DFT results

Q: What does r2SCAN-D4/SMD//B3LYP-D4 give for the aqueous cleavage of the Si-N bond of Si(NH2)3-NHSiH3 (a cluster model of silicon nitride) by water (helped by NH4⁺) (3 additional explicit water molecules, 1 M etchant, associative mechanism) (remark: this method missed its lab check)?
A: The Gibbs free energy of association of the separated reactants into the reactant complex at 25 °C is 7.6 kJ mol⁻¹, the ΔG at 25 °C from the separated reactants to the first transition state (Si–O bond formation with hydrogen transfer) is 37.5 kJ mol⁻¹, the relative free energy ΔG of the adduct IM1 at 25 °C (separated reactants taken as zero) is -16.8 kJ mol⁻¹, the free energy of the hydrogen-transfer transition state TS2 with respect to the isolated reactants at 25 °C is -12.0 kJ mol⁻¹, the free energy of intermediate 2 (an adduct) with respect to the isolated reactants at 25 °C is -36.4 kJ mol⁻¹ and the G(INT3, adduct) − G(separated reactants) at 25 °C is -31.1 kJ mol⁻¹.

Q: What does DD-r2SCAN give for Cu substituting for In (Cu_In) in bixbyite In₂O₃ [Ia3̄] (In sublattice position coordinated by 6 O atoms, mean separation 2.19 Å, total spin magnetization 2 μB (charge state 0), 1 μB (charge state -1), metastable state of the 0 defect)?
A: The mass-weighted lattice relaxation ΔQ between the 0 and -1 charge states is 2.44 amu^½ Å and the largest atom displacement on changing charge state, 0/-1 is 0.27 Å.

Task: estimate the ωB97M-V//ωB97X-D3(BJ) result for the gas-phase reaction CH3CH2OH + cyclo[NHSiH2NHSiH2] → CH3CH2OSiH2NHSiH2NH2 (second reactant: a molecular model of a silazane ring of two Si; surface modeled: silicon nitride) (remark: not checked against measurements; a structure keeps a stray imaginary mode).
Answer: activation enthalpy at 298 K relative to the separated reactants on the singlet surface 30.5 kJ mol⁻¹

Q: What does harmonic transition-state theory on rev-vdW-DF2 give for the reaction MoI* + H* → Mo* + HI* on Si-terminated hexagonal MoSi2(10-11) (remark: this method missed its lab check on barriers)?
A: The log₁₀(k_1/s⁻¹), forward step, per site with θ = 1 for each adsorbed reactant, T = 200 °C is -11.5, the log₁₀(k_1/s⁻¹), forward step, per site with θ = 1 for each adsorbed reactant, T = 300 °C is -7.0, the log₁₀(k_1/s⁻¹), forward step, per site with θ = 1 for each adsorbed reactant, T = 400 °C is -3.8 and the log10(k_rev/s⁻¹) at 300 °C, per site at unit coverages is 11.7.

Q: What does DFT-HSE06 give for N on O's site in amorphous Ga2O3 (at an O site originally bonded to Ga at 1.84 Å, Ga at 1.84 Å, Ga at 1.91 Å, Fermi level at the conduction band minimum, against ½N2 and ½O2) (remark: a learned potential made the glass; not checked against measurements, and a related check on crystals missed; a single hole may be bound too weakly; one site in one model; may include the glass's own relaxation)?
A: The energy of formation for charge state 0 is 4.26 eV.

Task: estimate the r2SCAN on HSE06 geometries result for N substituting for O complexed with Si substituting for Ga (N_O–Si_Ga) in monoclinic InGaZnO₄ [P2/m] (Ga and Zn ordered in rows, charge +1, spin 1/2, on the O site with 2 Ga and 2 Zn at a mean 2.03 Å, about C1 symmetry, nucleus: O with 1 Ga at 1.85 Å and 2 Zn at 1.95 to 1.96 Å, 2.67 Å from the atom with the most spin).
Answer: electric quadrupole interaction constant eQV_zz/h of O-17 3.40 MHz and Voronoi spin population of the atom 0.068 electrons

Task: estimate the DD-PBE0 on HSE06 geometries result for interstitial H in BN [F-43m] (charge 0, spin 1/2, about C3v symmetry).
Answer: total spin population on the B atoms 0.56 electrons, total spin population on the H atoms 0.15 electrons and total spin population on the N atoms 0.28 electrons

Task: estimate the transition-state theory on optB88-vdW//r2SCAN+rVV10 (no better than guessing on published processes) result for the initial uptake of isopropoxodimethylaluminium after the inhibitor (dimethylamino)trimethylsilane (100 Pa; a full layer wherever it stays) on clean (110) surface of tungsten in comparison with amorphous SiO₂ bearing 4.1 OH per square nanometer (at 10 Pa precursor) (remark: r2SCAN+rVV10 missed its lab check on sticking probabilities; first steps on ideal surfaces, not a film's selectivity; one patch of a glass that a learned potential made; the limits are for a further step that takes 1 s or no time; the reference surface relaxed to a lower form; the slab has a lower form; this approach missed its lab check on selectivity; uptake on SiO2 is rough; uptake on W(110) is rough).
Answer: lower limit of log10 of the uptake-rate ratio W(110)/SiO₂ at 150 °C 1.6, lower limit of log10 of the uptake-rate ratio W(110)/SiO₂ at 250 °C 0.3, maximum log10 ratio of uptake rates, W(110) over SiO₂, at 150 °C (upper bound) 6.2 and maximum log10 ratio of uptake rates, W(110) over SiO₂, at 250 °C (upper bound) 5.4

Q: What does LAK on r2SCAN geometries give for an O atom (bonded to 1 Ga and 3 Zn; 3.22 Å from the defect) at an O vacancy holding two H (charge +2; as one H on metal and a hydroxyl; the missing O was bonded to 4 Zn; nearest metals Zn at 2.1 Å, Zn at 2.2 Å, Zn at 2.3 Å, Zn at 2.8 Å and Zn at 3.7 Å) in gallium zinc oxide (amorphous, 1 Ga per 5 Zn) (remark: such values missed their lab check; a learned potential made the glass)?
A: The ¹⁷O quadrupolar coupling constant C_Q is -2.65 MHz.

Q: What does rev-vdW-DF2 on r2SCAN+rVV10 geometries give for the reaction Si-N + H2 → Si-H + H-N of one molecule with one Si-N bond in SiBCN (amorphous, 8 at% H, model formula Si₂₈B₂₄N₅₄C₈H₁₀) (for one 1.97 Å bond chosen for a low-energy transition state, attacked Si bonded to 4 N, leaving N bonded to 1 B and 3 Si at 82°, 106° and 126° to that bond) (remark: not checked against measurements; the glass is a bond-switching model; this glass's gap and easiest reactions may be those of defects)?
A: The initial-state energy (molecule next to the bond) referenced to the free gas and the bare glass is -0.13 eV.

Q: What does scalar-relativistic r2SCAN give for a single gas-phase pair of neutral Sn and Os atoms (lowest electronic state found, unrestricted calculation)?
A: The S² expectation value at an internuclear distance of 0.9 Å is 0.00, the S² expectation value at an internuclear distance of 1 Å is 0.00, the S² expectation value at an internuclear distance of 1.1 Å is 0.00, the S² expectation value at an internuclear distance of 1.2 Å is 0.00, the S² expectation value at an internuclear distance of 1.3 Å is 0.00 and the S² expectation value at an internuclear distance of 1.4 Å is 0.00.

Q: What does PBEsol ΔSCF on r2SCAN+rVV10 geometries give for a Cl atom (in Cl3Mo; bonded to Mo, and to 2 W of the surface) of the adsorbed product of the step MoCl4* → MoCl3* + Cl* (earlier: MoCl5 dissociates at its bond to Cl) on pristine tungsten (110) substrate (adsorbed at an areal density of 0.88/nm²) (remark: its lab check passed, but had no case like this; the product may have lower forms)?
A: The Cl 2p3/2 binding energy (referenced to the Fermi level, calibrated to one measured line) is 198.93 eV.

Task: estimate the DFT-r2SCAN result for W at an interstitial site (Wᵢ) in orthorhombic HfZrO₄ [Cmmm] (remark: this charge state isn't settled).
Answer: closest tungsten–oxygen distance, charge state +4 2.02 Å and closest tungsten–oxygen distance, charge state +3 2.06 Å

Q: What does rev-vdW-DF2 give for cyclo[CH(O)CH₂CH₂CHCHCH]* + O* → cyclo[CH(O)CH₂CHCHCHCH]* + OH* on Mo(110) (remark: this method missed its lab check)?
A: The activation energy relative to the separately adsorbed reactants is 1.44 eV.

Task: estimate the r2SCAN+rVV10 on rev-vdW-DF2 geometries result for single Ir atom on freestanding pristine monolayer 1H-NbS₂ (remark: not checked against measurements; a trap on the path costs more to leave; noisy, as this method makes the sheet falsely magnetic).
Answer: penetration barrier through the sheet from the landing site 2.21 eV

Task: estimate the rev-vdW-DF2 result for the bond-breaking step that turns adsorbed CH₂NCH₂ into adsorbed CH₂NCH plus hydrogen adatom on Ni/Si-terminated NiSi(111).
Answer: C-H bond length in the transition state (breaking bond) 1.76 Å, imaginary frequency of the transition state (magnitude, rigid slab) 743 1/cm, Bader charge on the adsorbate in the transition state (net) -1.92 e and ZPE correction to E_a,fwd -0.22 eV

Task: estimate the PBE0-D3(BJ) result for gaseous AuCl(NMe3).
Answer: Au-Cl bond distance, center to ligand 2.226 Å, Au-N bond distance, center to ligand 2.095 Å, IAO atomic charge at the Au center 0.33 e and Q_Bader of the central Au 0.27 e

Q: What does DFT-HSE06 give for Mo substituting for Y (Mo_Y) in cubic Y₂O₃ (site 8a, first coordination shell 6 × O, average site–O distance 2.28 Å)?
A: The closest molybdenum–oxygen distance, charge state -1 is 2.21 Å and the displacement of Mo from the lattice site in charge state -1 is 0.15 Å.

Task: estimate the r2SCAN on HSE06 geometries result for interstitial Fe next to interstitial H in diamond cubic Si [Fd-3m] (charge +1, spin 1, about Cs symmetry, nucleus: Si with 4 Si at 2.34 to 2.53 Å and 1 Fe at 2.35 Å, 2.35 Å from the atom with the most spin) (remark: rough, as it's sensitive to the k-mesh; the isotropic part lacks core polarization).
Answer: ²⁹Si a_iso 13.6 MHz and b(²⁹Si) (A∥ = a + 2b) 2.30 MHz

Task: estimate the r2SCAN ΔSCF result for the nearest metal to an H on metal at an O vacancy holding one H (charge -1; with two electrons trapped on metals) in amorphous 5:1:6 indium-gallium-zinc oxide (remark: not checked against measurements; a learned potential made the glass; without the cell's charged background, about 0.2 eV higher per unit of positive charge; most sites may ionize in a larger cell; some sites aren't minima in HSE06; some sites include a lasting rearrangement of the glass; most sites are probably less stable than at charge +1).
Answer: average Ga 2p binding energy shift for 4 sites occupied by Ga, with respect to the Ga average in the defect-free film 0.12 eV, min. ΔBE(Ga 2p) (4 Ga sites, vs. mean Ga BE of the defect-free film) -0.14 eV and Ga 2p binding energy minus its mean over Ga atoms in the defect-free film, highest of 4 sites where the atom in question is Ga 0.52 eV

Q: What does B2GP-PLYP-D3(BJ)//ωB97X-D3(BJ) give for the gas-phase dissociative ionization e⁻ + Si(NH2)(NMe2)3 → Si(NH2)(NMe2)2⁺ + NMe2 + 2 e⁻ (remark: not checked against measurements)?
A: The 0 K thermochemical threshold energy is 9.14 eV.

Task: estimate the PBE0-D3(BJ)//ωB97X-D3(BJ) result for the gas-phase dissociative electron attachment e⁻ + WCl(NH2) → W(NH2) + Cl⁻ (remark: not checked against measurements; a ground state's spin is unsure).
Answer: 0 K thermochemical threshold energy 1.32 eV

Task: estimate the DFT-HSE06 result for missing O atom with Cl added, near the boundary of amorphous HfO₂ on amorphous In₂O₃ (at a depth of 6.5 Å in amorphous In₂O₃ from interface 1) (remark: one site in one model).
Answer: net spin magnetic moment in charge state +1 0.00 μ_B, shortest interatomic distance from the Cl atom to a bonded neighbour, In, charge state +1 2.566 Å and IAO atomic charge of Cl for the defect in charge state +1 -0.16 e

Q: What does DFT-HSE06 give for D022 TaPd₃ (remark: not checked against measurements)?
A: The (ρ₀λ)_a, constant mean free path is 13.6 ×10⁻¹⁶ Ω m², the resistivity–mean free path product for transport along c, constant-λ approximation is 19.1 ×10⁻¹⁶ Ω m² and the direction-averaged ρ₀λ product (constant mean free path approximation) is 15.1 ×10⁻¹⁶ Ω m².

Q: What does HSE06 on r2SCAN geometries give for an O atom (bonded to 3 In and 1 Zn; 3.17 Å from the defect) at interstitial H (charge -1; as H on metal; nearest metals In at 1.8 Å, In at 2.1 Å, Zn at 2.6 Å, Ga at 3.1 Å and In at 3.2 Å) in amorphous 3:1:2 indium-gallium-zinc oxide (remark: such values missed their lab check; a learned potential made the glass; usually not the lowest form at this charge)?
A: The ¹⁷O quadrupolar coupling constant C_Q is -2.30 MHz.

Task: estimate the r2SCAN ΔSCF result for an O atom (neighbours In at 2.17 Å (which has 6 O), In at 2.19 Å (5 O), In at 2.25 Å (5 O), In at 2.41 Å (6 O); 1.79 Å from the defect) at an O vacancy (charge +2; the missing O was bonded to 4 In; nearest metals In at 2.1 Å, In at 2.2 Å, In at 2.3 Å, In at 2.3 Å and In at 3.4 Å) in indium zinc oxide (amorphous, 5 In per 1 Zn) (remark: not checked against measurements; a learned potential made the glass; includes a lasting rearrangement of the glass; without the cell's charged background, about 0.2 eV higher per unit of positive charge).
Answer: O 1s BE shift vs. mean O BE of the defect-free film 0.42 eV

Q: What does HSE06-D3(BJ) on r2SCAN+rVV10 geometries give for free-standing pristine monolayer 1H-MoSe2 (in a periodic sheet of 81 atoms)?
A: The computed gap between the filled and empty levels at Γ is 1.92 eV.

Q: What does ωB97M-V//ωB97X-D3(BJ) give for the gas-phase dissociation SnBr3I⁻ → SnBr3⁻ + I (remark: not checked against measurements)?
A: The reaction energy for dissociation at 0 K is 0.90 eV.

Q: What does ωB97M-V//r2SCAN+rVV10 give for the reaction [C2H5O]* + Mo(cht)(CO)3 → [C2H5O]Mo(cht)(CO)2* + CO (Mo(cht)(CO)3 = tricarbonyl(cycloheptatriene)molybdenum) at a full inhibitor layer of ethanol (bound by EtOH + OH* → C2H5O* + H2O; 5.4 per nm²) on a-Al₂O₃ with a surface OH coverage of 7.2 per nm² (surface cell area 1.11 nm²) (remark: not checked against measurements; a spectator ligand has slipped on or left its metal; an unconfirmed saddle; one patch of a glass that a learned potential made; the slab has a lower form)?
A: The transition-state energy relative to the separated reactants is 1.51 eV and the energy barrier with respect to the adsorbed state is 2.28 eV.

Q: What does r2SCAN with semicore states give for a Zn atom (bonded to 5 O at 1.96 to 2.34 Å) in amorphous In-Ga-Zn oxide (In:Ga:Zn = 4:2:3) (defect-free, quenched sample 2) (remark: such values missed their lab check; a learned potential made the glass)?
A: The QCC C_Q for Zn-67 is -13.1 MHz.

Q: What does r2SCAN+SOC + Boltzmann transport with a constant mean free path give for orthorhombic TaSn₂ [Fddd] (r2SCAN-relaxed structure, a < b < c) (remark: the same calculation in r2SCAN missed its lab check)?
A: The apparent charge-carrier density from the modulus of the mean Hall constant at 295 K is 4.25 ×10²² cm⁻³ and the μ_H/λ at 295 K (mean free path λ in nm) is 0.729 cm2/V·s.

Q: What does RPBE//rev-vdW-DF2 give for the reaction Ru(cod)(CO)3(g) + 22 O3(g) → Ru(s) + 8 CO2(g) + 3 CO(g) + 22 O2(g) + 6 H2O(g) (cod: 1,5-cyclooctadiene) (remark: this method missed its lab check, putting depositions too far uphill)?
A: The reaction energy (electronic) is -75.64 eV, the Δ_rG at 200 °C, p_i = 1 bar for every gas is -86.74 eV, the Δ_rG at 300 °C, p_i = 1 bar for every gas is -89.09 eV and the Δ_rG at 400 °C, p_i = 1 bar for every gas is -91.38 eV.